Calculated properties

bare monoclinic-phase HfO2 (001) substrate, C atom (in C6H15O3Si; bonded to 3 H and C; one of 3 alike) of reacted Si(OEt)4 (split into C6H15O3Si (on Hf and O) and C2H5O (on Hf)), adsorbate coverage of 0.95 per nm² | HSE06 ΔSCF on r2SCAN+rVV10 geometries (remark: its lab check passed, but had no case like this; the surface is metastable, as it has a lower form; other products may be lower) | BE(C 1s) relative to E_vac of the surface prior to adsorption (single-line experimental calibration) 291.11 eV